Task: estimate the r2SCAN meta-GGA result for a ScV gate electrode on Al2O3 (remark: a learned potential made the glass; this method failed a lab check: effective work function on HfO₂).
Answer: effective gate work function φ_m,eff 3.38 eV

Task: estimate the r2SCAN meta-GGA result for a NiTi gate electrode on HfO2 (remark: a learned potential made the glass; this method failed a lab check: effective work function on HfO₂).
Answer: effective gate work function φ_m,eff 3.62 eV

Q: What does r2SCAN meta-GGA give for a Sb3Rh gate electrode on SiO2 (remark: a learned potential made the glass)?
A: The effective gate work function φ_m,eff is 4.41 eV, the electrode work function (WF) after interface cleavage is 4.41 eV and the rigid work of separation is 0.033 J/m².

Task: estimate the r2SCAN meta-GGA result for a Ni3Sc gate electrode on SiO2 (remark: a learned potential made the glass).
Answer: effective gate work function φ_m,eff 3.84 eV, electrode work function (WF) after interface cleavage 3.26 eV and rigid work of separation 1.85 J/m²

Q: What does r2SCAN meta-GGA give for a Bi3Ta gate electrode on Al2O3 (remark: a learned potential made the glass; this method failed a lab check: effective work function on HfO₂)?
A: The effective gate work function φ_m,eff is 4.50 eV.

Task: estimate the r2SCAN meta-GGA result for an Ag3Pt gate electrode on ZrO2 (remark: a learned potential made the glass; this method failed a lab check: effective work function on HfO₂).
Answer: effective gate work function φ_m,eff 4.27 eV

Q: What does r2SCAN meta-GGA give for an AuTl gate electrode on SiO2 (remark: a learned potential made the glass)?
A: The effective gate work function φ_m,eff is 3.58 eV, the electrode work function (WF) after interface cleavage is 3.50 eV and the rigid work of separation is 0.130 J/m².

Q: What does r2SCAN meta-GGA give for Co3Ir on amorphous HfO2 (remark: a learned potential made the glass; this method failed a lab check: effective work function on HfO₂)?
A: The effective gate work function φ_m,eff is 4.36 eV.

Q: What does r2SCAN meta-GGA give for an AuMo gate electrode on HfO2 (remark: a learned potential made the glass; this method failed a lab check: effective work function on HfO₂)?
A: The effective gate work function φ_m,eff is 4.31 eV.

Task: estimate the r2SCAN meta-GGA result for a Hf3In gate electrode on SiO2 (remark: a learned potential made the glass).
Answer: effective gate work function φ_m,eff 4.09 eV, electrode work function (WF) after interface cleavage 3.82 eV and rigid work of separation 1.70 J/m²

Task: estimate the r2SCAN meta-GGA result for a Pt3Cr gate electrode on HfO2 (remark: a learned potential made the glass; this method failed a lab check: effective work function on HfO₂).
Answer: effective gate work function φ_m,eff 4.79 eV

Q: What does r2SCAN meta-GGA give for Sr3Ir on amorphous ZrO2 (remark: a learned potential made the glass; this method failed a lab check: effective work function on HfO₂)?
A: The effective gate work function φ_m,eff is 3.52 eV.

Task: estimate the r2SCAN meta-GGA result for a Ti3Hf gate electrode on HfO2 (remark: a learned potential made the glass; this method failed a lab check: effective work function on HfO₂).
Answer: effective gate work function φ_m,eff 3.49 eV

Q: What does r2SCAN meta-GGA give for a Ru gate electrode on SiO2 (remark: a learned potential made the glass)?
A: The effective gate work function φ_m,eff is 4.41 eV, the electrode work function (WF) after interface cleavage is 4.59 eV and the rigid work of separation is 0.842 J/m².

Q: What does r2SCAN meta-GGA give for Tl3Ir on amorphous Al2O3 (remark: a learned potential made the glass; this method failed a lab check: effective work function on HfO₂)?
A: The effective gate work function φ_m,eff is 3.71 eV.

Q: What does r2SCAN meta-GGA give for a MoNi gate electrode on HfO2 (remark: a learned potential made the glass; this method failed a lab check: effective work function on HfO₂)?
A: The effective gate work function φ_m,eff is 4.06 eV.

Q: What does r2SCAN meta-GGA give for an AgY gate electrode on ZrO2 (remark: a learned potential made the glass; this method failed a lab check: effective work function on HfO₂)?
A: The effective gate work function φ_m,eff is 3.61 eV.

Task: estimate the r2SCAN meta-GGA result for a CrHf gate electrode on ZrO2 (remark: a learned potential made the glass; this method failed a lab check: effective work function on HfO₂).
Answer: effective gate work function φ_m,eff 3.74 eV

Q: What does r2SCAN meta-GGA give for a Zr3Ir gate electrode on ZrO2 (remark: a learned potential made the glass; this method failed a lab check: effective work function on HfO₂)?
A: The effective gate work function φ_m,eff is 3.68 eV.

Task: estimate the r2SCAN meta-GGA result for a Hf3Au gate electrode on HfO2 (remark: a learned potential made the glass; this method failed a lab check: effective work function on HfO₂).
Answer: effective gate work function φ_m,eff 3.48 eV

Task: estimate the r2SCAN meta-GGA result for a Ta gate electrode on ZrO2 (remark: a learned potential made the glass; this method failed a lab check: effective work function on HfO₂).
Answer: effective gate work function φ_m,eff 3.96 eV

Q: What does r2SCAN meta-GGA give for a Ca gate electrode on HfO2 (remark: a learned potential made the glass; this method failed a lab check: effective work function on HfO₂)?
A: The effective gate work function φ_m,eff is 3.22 eV.

Q: What does r2SCAN meta-GGA give for an AlPt gate electrode on HfO2 (remark: a learned potential made the glass; this method failed a lab check: effective work function on HfO₂)?
A: The effective gate work function φ_m,eff is 4.12 eV.

Task: estimate the r2SCAN meta-GGA result for AgMo on amorphous SiO2 (remark: a learned potential made the glass).
Answer: effective gate work function φ_m,eff 3.92 eV, electrode work function (WF) after interface cleavage 3.95 eV and rigid work of separation 0.322 J/m²